Compound; Space group; Case; Functional; Result
ZnSe (zinc selenide); -; biaxially strained by -4.5% in the (001) plane, cell otherwise fixed; GGA-PBE; "average nearest-neighbor distance 2.410 Å; minimum distance from Se to its nearest neighbors 2.410 Å; distance from selenium to the furthest atom in its first coordination sphere 2.410 Å"
SnSiGe2; P63mc; biaxially strained by +1.6% in the (0001) plane, cell otherwise fixed; GGA-PBEsol; "average nearest-neighbor distance 2.501 Å; minimum distance from Ge to its nearest neighbors 2.441 Å; distance from germanium to the furthest atom in its first coordination sphere 2.651 Å"
YTaO4 (yttrium tantalum oxide); Cmmm; cell parameters taken from ScTaO4; GGA-PBE; "average nearest-neighbor distance 1.982 Å; mean distance d_avg of the 6 nearest atoms from the Y site 2.160 Å"
Pt2Si3C3Sn2; P3m1; cell parameters taken from Ge2Si3C3Sn2; rVV10; "average nearest-neighbor distance 2.173 Å; average Pt-site bond length (first coordination sphere) 2.526 Å"